DFT results

With SevenNet-l3i5 (machine-learned potential), we obtain for NbCo in #51 a volume of 14.3 Å³ per atom. With PBEsol, we obtain for CsKTi₂O₁₂I₂ in #5 an energy of mixing from CsTiO6I and KTiO6I in the P312 structure of 8.016 meV/atom. With PBEsol, we obtain for the (110) surface of WAs in I41md (7.1 Å film) a surface energy of 1.58 J/m². With PBEsol, we obtain for the (010) surface of InBNP in Cm (6.0 Å film) an electron affinity of 4.04 eV. With SevenNet-0 (machine-learned potential), we obtain for a neutral Ta monovacancy (VTa) in TaMo₂ in #139 (supercell of 27 atoms, under tantalum-rich conditions) a defect formation energy of 3.04 eV. Calculations on a neutral Te monovacancy (VTe) (site 1 of 2) in Sc₆GeAs₂Te₃ in #2 (36-atom host supercell) with SOGGA yield a density of states within about 0.4 eV of the Fermi level of 0.458 states/eV per atom. With r2SCAN, we obtain for the (101) surface of SrZn2As2 in I4/mmm (11.5 Å film) an electron affinity of 3.66 eV. With SOGGA, we obtain for neutral O in an interstitial position (Oᵢ) in Co₂HfCSi in #63 (30-atom host supercell) a density of states within about 0.4 eV of the Fermi level of 0.686 states/eV per atom.